With RPBE, we obtain for a single Al adatom at an A step (with a square microfacet), with Sb in every second site of its edge, of Al(111) (remark: the same calculation in r2SCAN+rVV10 missed its lab check on barriers; the adatom is metastable, as it's lower once it enters or rearranges the surface; the added element's arrangement is assumed) an Ea for hopping on the upper terrace of 0.056 eV, an activation energy for adatom hopping along the foot of the step of 0.204 eV, a hopping barrier for interlayer transport down the step, measured from the upper-edge site of 0.393 eV, an EES (hopping), descent saddle relative to terrace saddle of 0.508 eV, a downhill exchange barrier at the step, from the upper edge of 0.015 eV and an Ehrlich–Schwoebel barrier for exchange (step-descent saddle energy minus terrace saddle energy) of 0.130 eV.

With PBEsol, we obtain for an isolated Sb adatom at the A-type step (square microfacet) of Au(111) (remark: the same calculation in r2SCAN+rVV10 missed its lab check on barriers) an Ea for hopping on the upper terrace of 0.162 eV, an activation energy for adatom hopping along the foot of the step of 0.635 eV, a hopping barrier for interlayer transport down the step, measured from the upper-edge site of 0.506 eV, an EES (hopping), descent saddle relative to terrace saddle of 0.127 eV, a downhill exchange barrier at the step, from the upper edge of 0.084 eV and an Ehrlich–Schwoebel barrier for exchange (step-descent saddle energy minus terrace saddle energy) of -0.295 eV.